DFT results

Task: estimate the r²SCAN result for Co3Si7Y3 (#38).
Answer: elongation of the equilibrium morphology 1.09, Wulff shape flatness 1.03, surface energy weighted by Wulff facet area fractions 1.51 J m-2, formation energy E_f of 5 nm NPs -0.504 eV/atom and sphericity of the equilibrium crystal shape 0.94